formula, case, method, remark, "core-level Rh 3d5/2 binding energy (from the Fermi level, calibrated to one measured line) [eV]", core-level Rh 3d5/2 binding-energy shift (relative to the substrate's own line) [eV]
bare Rh(111) slab, "surface Rh atom (bonded to 9 Rh, and to C and 2 Co of the adsorbate; 0.1 Å above the adsorbate-free surface's top heavy atom) beside intact adsorbed dicobalt hexacarbonyl tert-butylacetylene, 1.01 nm⁻² coverage", RPBE ΔSCF on r2SCAN+rVV10 geometries, "its lab check passed, but had no case like this; partly dissociated, with a bond stretched by over 18%; at best metastable, as a reacted form is lower", 307.28, 0.06